crystal	space group	case	method	remark	result
Sn$_3$HfBa$_4$O$_{12}$	R-3m	-	r²SCAN	-	formation energy per atom -2.75 eV per atom
(001) Ti$_2$TaO$_6$ surface	P4$_2$/mnm	film thickness 13.4 Å	HSE	-	workfunction 3.21 eV
Pt$_6$LaGe$_3$Si	P-6m2	neutral $\mathrm{Va_{Pt}}$ defect (4-fold site), 33-atom supercell, referenced to the pure elements	TM	doubtful: it includes the strain energy of another functional's geometry	E$_f$ 1.36 eV
Al$_2$GaIn$_3$As$_6$	Cm	-	HSE	-	mean interatomic distance between arsenic and its 4 nearest neighbouring atoms 2.549 angstrom